First-principles data

crystal  space group  system  functional  remark  result
InGa5Se2S4  Cm  sheet, 2 layers  rVV10  -  cleavage energy Ecl 0.35 J/m2
Cd₂Hg₃STe₄  Cm, #8  neutral vacancy on the Cd sublattice (next to 3 S and 1 Te), 30-atom simulation cell, with respect to the elemental phases  r2SCAN  doubtful  E_f 2.66 eV